Computed values

Within r2SCAN meta-GGA, Ir2Co2C in P4/mmm is found to have a density of states within about 0.4 eV of the Fermi level of 0.845 states/eV per atom, a spin polarisation near the Fermi level of -53.28 % and a largest spin moment on one atom of 1.869 μB.